When the band of the symmetric stretch of H bonded to Ge and Si (one mode per cell) at the reacting site after the step Ge2H6(g) → Ge2H5* + H* (at the two atoms of one dimer (bare Si and bare Ge)) on clean, 2×1-reconstructed (001) face of silicon (2.4 nm² cell) is calculated with r2SCAN+rVV10 (remark: not checked against measurements; the product may have lower forms), the infrared intensity per cell for polarization perpendicular to the surface is 3.5 km/mol.